Calculated properties

We ran HSE06 on Ba6RhAs2I3 (C2/m) and found that its computed electronic band gap is 1.95 eV.